Computed values

[PET-MAD-S 1.6 (machine-learned potential)] tetragonal silicon disulfide [I-42d, tetragonal], -4.5% [001] uniaxial strain: strain energy = 3.664 meV/atom, σ_uniaxial (tensile > 0) = -1.140 GPa
[r²SCAN] Sn7Ge3PbSi [P3m1], at 4.5 GPa: volume strain εV = -7.451 %
[r²SCAN] Zr2CoIr3In2 [C222, orthorhombic], (010)-plane biaxial strain: +1%: a = 6.163 Å, b-axis length = 7.087 Å, unit cell dimension c = 6.166 Å, ρ_calc = 12.92 g/cc, average nearest-neighbor distance ⟨dNN⟩ = 2.798 Å, minimum distance from Ir to its nearest neighbors = 2.787 Å
[r²SCAN] Cu2Ge3S2Se3 [R3m], at 0.5 GPa: computed Eg = 0.00 eV
[HSE06] Y2HfO5 [C2/c]: computed smallest direct gap = 6.361 eV
[HSE06+D3] ZrTeS4 [C2/m]: computed smallest direct gap = 1.542 eV
[r2SCAN-L] Rh2CuSi [Fm-3m, cubic]: heat of formation = -0.47 eV/atom
[vdW-DF-C09] Sc4BiSb3Se4 [I4mm]: density of states within about 0.4 eV of the Fermi energy = 0.469 states/eV per atom
[PET-OMat-S+D3(BJ) (machine-learned potential)] ordered Ge0.125Si0.875C [R3m, rhombohedral] (remark: without LO-TO splitting): highest optical phonon frequency at Γ = 926 cm-1
[r²SCAN] CaGaH5 [P2_1, monoclinic], +3% biaxial strain parallel to (001), zero out-of-plane strain (remark: without LO-TO splitting): highest optical phonon frequency at Γ = 1943 cm-1
[GGA-PBEsol] ordered Ga0.25Sc0.25In0.5N [C2/m, monoclinic]: cell volume per atom = 11.5 Å3/atom
[HSE06] NaVTe3 [C2221] (remark: doubtful: it relaxed to a cell whose proportions differ from the given one's by over 8%): lowest zone-centre optic mode frequency (negative when imaginary) = -25.45 cm-1
[r2SCAN+D3(BJ)] ZnInF6 [R-3, rhombohedral], shear strain of +5.4% between the [0001] and [1-100] directions: computed Eg = 0.00 eV
[HSE06] BaSrCa2Cu [P4/mmm, tetragonal]: computed Eg = 0.00 eV
[GGA-PBEsol] Cu3AuI4 [P-43m]: cell volume per atom = 27.7 Å3/atom
[PET-OMAD-S (machine-learned potential)] Mg4Hg2Te5S [P1, triclinic]: cell volume per atom = 31.8 Å3/atom